crystal & space group & case & theory & remark & defect formation energy [eV] \\
\hline
Sn$_{3}$GeO$_{8}$ & Pmmm, No. 47 & F$_{i}^{0}$, 24-atom host supercell, chemical potentials taken from the elemental phases & PW91 & doubtful: it includes the strain energy of another functional's geometry & 1.4 \\